DFT results

Crystal; Case; Functional; Remark; ε(0/-2) − E_VBM, In₀.₅Ga₀.₅As [eV]; ε(-1/-2) − E_VBM, In₀.₅Ga₀.₅As [eV]
Ga dangling bond (backed by two As and one O) with Ge in place of the Ga near the interface of Al2O3 on cation-terminated In0.5Ga0.5As(001); 0.3 Å into the In0.5Ga0.5As from interface 2, the lower cation-terminated (001) face of In0.5Ga0.5As against Al2O3; HISS; "one site in one model; one charge is only metastable; the defect moves or rebonds away from this site; the same calculation in HSE06 missed its lab check"; 1.70; 1.30